Q: What does hybrid DFT (HSE06) give for monoclinic InTaO4?
A: The calculated energy gap is 5.3 eV.

Q: What does DFT (r2SCAN) give for Lu2NH2 (P-3m1)?
A: The calculated density is 10.71 g/cm^3, the energy above the convex hull of competing phases is 13 meV per atom, the energy of cohesion is 4.89 eV atom⁻¹ and the Fermi-level density of states is 0.26 per eV per atom.

Q: What does r2SCAN with spin-orbit coupling give for Ga2GeSe2 (P3m1)?
A: The r²SCAN spin-splitting energy ΔE at the VBM is 0.000 meV, the Rashba parameter at the VBM (r2SCAN) is 0.00 eV Å, the CB-edge spin splitting Δc from r2SCAN is 0.000 meV, the r2SCAN Rashba coefficient αR at the CBM is 0.03 eV Å and the valley splitting at the valence band maximum (r2SCAN) is 0.000 meV.

Q: What does HSE06 with spin-orbit coupling give for Bi2CdHfO6 (R3)?
A: The fraction of the CBM spin texture along a single axis (HSE06) is 92 %, the spin splitting at the bottom of the conduction band with the HSE06 hybrid functional is 290 meV, the HSE06 band gap including spin-orbit coupling is 3.82 eV, the HSE06 spin splitting at the valence band maximum is 25 meV, the HSE06 Rashba coefficient αR at the CBM is 1.13 eV Å and the overall weight of one spin axis in the CB-edge spin texture with the HSE06 hybrid functional is 84 %.